- first intermediate (INT1) of the Si(GeH3)3-GeH3 + NH2O⁻ reaction in water (Si–Ge bond cleavage, cluster model of SiGe), 3 further explicit waters, etchant at 1 mol/L, associative path; at this point: adduct: B3LYP-D4/C-PCM d(Si–Ge) for the bond to the leaving group 2.396 angstrom, Si–O distance to the incoming group 1.882 angstrom, angle between the newly bound group and the leaving group at the reaction center 94 degrees
- the second transition state in the aqueous cleavage of the Si-Ge bond of SiH2(OH)-GeH3 (a cluster model of SiGe) by water (helped by NH3), 3 further explicit waters, etchant at 1 mol/L, associative path; at this point: Si-Ge breaks: B3LYP-D4/C-PCM d(Si–Ge) for the bond to the leaving group 2.946 angstrom, imaginary frequency (absolute value) 77 cm-1